{"compound": "TiN(001)/a-ZrO2/TiN(001) MIM structure with 5.2 added oxygen atoms per nm²", "system": "Zr atom (bonded to 7 O at 2.02 to 2.43 Å; 3.3 Å into the amorphous ZrO2 from the electrode's outer plane) in a stack", "method": "LAK ΔSCF on r2SCAN geometries", "remark": "atoms' shifts narrowly missed their lab check; one small model of the interface; a final state screened by an electron from the metal, up to 1 eV under the poorly screened one; the oxide's binding energies are probably too high", "Zr 3d BE shift vs. ZrF4(g) (solid from EF, gas from E_vac) [eV]": -8.88}
{"compound": "layer of (100)-oriented o-Hf0.5Zr0.5O2 with an amorphous Al2O3 underlayer", "system": "mean line of the regular Zr atoms inside the orthorhombic Hf0.5Zr0.5O2 in a stack", "method": "HSE06 ΔSCF", "remark": "one small model of the interface; the alloy is an ordered stand-in", "difference of the Zr 3d binding energy from that of gaseous ZrF4 (the solid's counted from the valence band maximum of orthorhombic Hf0.5Zr0.5O2, and the gas's from the vacuum level) [eV]": -11.95}